Computed values

FeRh2Zn (Fm-3m) was studied in r²SCAN, where its ε″ (interband, 0.5 eV) equals 20, its ε″ (interband, 0.75 eV) equals 11, its ε″ (interband, 1 eV) equals 11, its ε″ (interband, 1.25 eV) equals 28, its ε″ (interband, 1.5 eV) equals 34 and its ε″ (interband, 2 eV) equals 35.